First-principles data

Compound, Symmetry, Case, Functional, Remark, Substitution energy [eV]
A15 Ta3Au, Pm-3n, "Cr substituting for Au, 1 in 8", rMS-RPBEl, doubtful: it includes the strain energy of another functional's geometry, -0.01
As8GaIn7, P2, "Si_As defect (site 4 of 4), 1 in 16", r2SCAN, -, 1.62